Simulation summary

TASK on r2SCAN geometries predicts that Mn-doped 4H-SiC (P6₃mc, 1.56% of Si sites substituted, 7.6×10²⁰ cm⁻³) (neutral impurity under periodic boundary conditions, cubic-like (k) site surrounded by 4 C, site-symmetry group 3m, cell held at the undoped r2SCAN lattice, without spin-orbit coupling) (remark: not checked against measurements; another form is close in energy, and other methods may prefer it) has a calculated mean energy of the second-lowest majority-spin Mn d level in the gap above the valence band edge of 1.45 eV, a calculated bottom of the second-lowest majority-spin Mn d level in the gap (above the valence band edge) of 1.36 eV, a calculated top of the second-lowest majority-spin Mn d level in the gap (above the valence band edge) of 1.53 eV, an occupancy of the second-lowest-lying majority-spin Mn d gap state of 0.0 % and a share on Mn of the second-lowest majority-spin Mn d level in the gap of 48 %.